GGA-PBE gives HfSnSi₂O₈ (Imm2, #44) (remark: doubtful: the cell and its end members may not have kept one structure) a mixing energy relative to SnSi₃O₈ and SnHf₃O₈ in the Immm structure of 64.11 meV per atom.